According to r2SCAN+rVV10, a surface O atom (bonded to 3 Ti, and to Hf of the adsorbate; 0.8 Å below the adsorbate-free surface's top heavy atom) beside intact adsorbed HfCl4 on pristine anatase TiO2(101) (areal coverage of 0.86 per square nanometer) has a smallest bond length d(O–Ti) of 1.96 Å, a longest O-Ti bond distance of 2.03 Å and an O–Hf bond length to the adsorbate of 2.81 Å.